Simulation summary

crystal  space group  method  result
LaZr8  I4/mmm  r2SCAN  La-site V_zz -2.55 ×10²¹ V/m²; η_Q(La) 0.00; magnitude of C_Q(La) 12.7 MHz; highest zero-field quadrupole resonance frequency of the La nuclei 2.72 MHz
Ti4Fe3Co2  P-3m1  r2SCAN  Co-site V_zz -0.82 ×10²¹ V/m²; η_Q(Co) 0.00; magnitude of C_Q(Co) 8.34 MHz; highest zero-field quadrupole resonance frequency of the Co nuclei 1.79 MHz
CuC4N10H10Cl2  P-1  r2SCAN+rVV10  Cu-site V_zz -9.81 ×10²¹ V/m²; η_Q(Cu) 0.03; magnitude of C_Q(Cu) 52.2 MHz; highest zero-field quadrupole resonance frequency of the Cu nuclei 26.1 MHz; Cl-site V_zz 11.9 ×10²¹ V/m²; η_Q(Cl) 0.21
Al2PdSc4Zn  R-3m  r2SCAN  Pd-site V_zz 1.55 ×10²¹ V/m²; η_Q(Pd) 0.00; magnitude of C_Q(Pd) 24.7 MHz; highest zero-field quadrupole resonance frequency of the Pd nuclei 7.41 MHz; Zn-site V_zz -0.56 ×10²¹ V/m²; η_Q(Zn) 0.00
BaCuScTe3  Cmcm  r2SCAN+rVV10  Ba-site V_zz 0.81 ×10²¹ V/m²; η_Q(Ba) 0.74; magnitude of C_Q(Ba) 4.65 MHz; highest zero-field quadrupole resonance frequency of the Ba nuclei 2.53 MHz; Cu-site V_zz 0.33 ×10²¹ V/m²; η_Q(Cu) 0.91
Cs2NaEuF6  Fm-3m  r2SCAN  Cs-site V_zz -0.157 ×10²¹ V/m²; η_Q(Cs) 0.00; magnitude of C_Q(Cs) 0.013 MHz; highest zero-field quadrupole resonance frequency of the Cs nuclei 0.003 MHz; Na-site V_zz -0.039 ×10²¹ V/m²; η_Q(Na) 0.00
CrMoNi14  P4/mmm  r2SCAN  Mo-site V_zz 0.68 ×10²¹ V/m²; η_Q(Mo) 0.00; magnitude of C_Q(Mo) 0.363 MHz; highest zero-field quadrupole resonance frequency of the Mo nuclei 0.109 MHz; Cr-site V_zz 0.04 ×10²¹ V/m²; η_Q(Cr) 0.00
Gd3Ni2Rh2Si4  Immm  r2SCAN  Ni-site V_zz 4.90 ×10²¹ V/m²; η_Q(Ni) 0.76; magnitude of C_Q(Ni) 19.2 MHz; highest zero-field quadrupole resonance frequency of the Ni nuclei 10.5 MHz; Rh-site V_zz 4.11 ×10²¹ V/m²; η_Q(Rh) 0.02
AlBe4Fe  F-43m  r2SCAN  Al-site V_zz 0.28 ×10²¹ V/m²; η_Q(Al) 0.00; magnitude of C_Q(Al) 0.993 MHz; highest zero-field quadrupole resonance frequency of the Al nuclei 0.298 MHz
CoLaNiP2  I-4m2  r2SCAN  P-site V_zz 1.51 ×10²¹ V/m²; η_Q(P) 0.17
Br4CrTl2  I4/mmm  r2SCAN+U+rVV10  Tl-site V_zz -5.05 ×10²¹ V/m²; η_Q(Tl) 0.00; Cr-site V_zz 3.19 ×10²¹ V/m²; η_Q(Cr) 0.00; magnitude of C_Q(Cr) 11.6 MHz; highest zero-field quadrupole resonance frequency of the Cr nuclei 5.79 MHz
Cs2Mg(H2P2O7)2·2H2O  P-1  r2SCAN  Cs-site V_zz -4.13 ×10²¹ V/m²; η_Q(Cs) 0.16; magnitude of C_Q(Cs) 0.343 MHz; highest zero-field quadrupole resonance frequency of the Cs nuclei 0.073 MHz; Mg-site V_zz -0.62 ×10²¹ V/m²; η_Q(Mg) 0.17
Ag2NiTe6V2  P-1  r2SCAN+rVV10  V-site V_zz 1.71 ×10²¹ V/m²; η_Q(V) 0.65; magnitude of C_Q(V) 2.15 MHz; highest zero-field quadrupole resonance frequency of the V nuclei 0.440 MHz
Na2CeP2  P-3m1  r2SCAN  Na-site V_zz 0.127 ×10²¹ V/m²; η_Q(Na) 0.00; magnitude of C_Q(Na) 0.318 MHz; highest zero-field quadrupole resonance frequency of the Na nuclei 0.159 MHz; Ce-site V_zz 9.25 ×10²¹ V/m²; η_Q(Ce) 0.00
Br6CeCs2Li  Fm-3m  r2SCAN+U  Cs-site V_zz 0.00 ×10²¹ V/m²; Li-site V_zz 0.00 ×10²¹ V/m²; Ce-site V_zz 0.00 ×10²¹ V/m²; Br-site V_zz 7.30 ×10²¹ V/m²; η_Q(Br) 0.00; magnitude of C_Q(Br) 54.5 MHz
Cl3GaNa  P21/c  r2SCAN+rVV10  Na-site V_zz -0.29 ×10²¹ V/m²; η_Q(Na) 0.70; magnitude of C_Q(Na) 0.732 MHz; highest zero-field quadrupole resonance frequency of the Na nuclei 0.394 MHz; Ga-site V_zz -9.73 ×10²¹ V/m²; η_Q(Ga) 0.23
BaCu2O5Y  P4/mmm  r2SCAN  Cu-site V_zz -3.47 ×10²¹ V/m²; η_Q(Cu) 0.00; magnitude of C_Q(Cu) 18.5 MHz; highest zero-field quadrupole resonance frequency of the Cu nuclei 9.23 MHz
BiCu3  Pm-3m  r2SCAN  Cu-site V_zz -1.44 ×10²¹ V/m²; η_Q(Cu) 0.00; magnitude of C_Q(Cu) 7.64 MHz; highest zero-field quadrupole resonance frequency of the Cu nuclei 3.82 MHz; Bi-site V_zz 0.00 ×10²¹ V/m²
C12H11Cl2MnN5O  Cc  r2SCAN+rVV10  Mn-site V_zz 2.54 ×10²¹ V/m²; η_Q(Mn) 0.69; magnitude of C_Q(Mn) 20.3 MHz; highest zero-field quadrupole resonance frequency of the Mn nuclei 5.65 MHz; O-site V_zz -13.0 ×10²¹ V/m²; η_Q(O) 0.54
BaLaBiCuO5  P4mm  r2SCAN+U  Ba-site V_zz 15.5 ×10²¹ V/m²; η_Q(Ba) 0.00; magnitude of C_Q(Ba) 88.5 MHz; highest zero-field quadrupole resonance frequency of the Ba nuclei 44.2 MHz; La-site V_zz -8.24 ×10²¹ V/m²; η_Q(La) 0.00
TaRu2P  Pnma  r2SCAN  Ta-site V_zz -12.8 ×10²¹ V/m²; η_Q(Ta) 0.09; magnitude of C_Q(Ta) 985 MHz; highest zero-field quadrupole resonance frequency of the Ta nuclei 211 MHz; P-site V_zz 2.84 ×10²¹ V/m²; η_Q(P) 0.83
Ti3FeRh4  C2/m  r2SCAN  Fe-site V_zz 6.20 ×10²¹ V/m²; η_Q(Fe) 0.27
Bi2CLa6N  Fm-3m  r2SCAN+rVV10  N-site V_zz 0.00 ×10²¹ V/m²
Lu2FeB6  Pbam  r2SCAN  Fe-site V_zz 4.65 ×10²¹ V/m²; η_Q(Fe) 0.84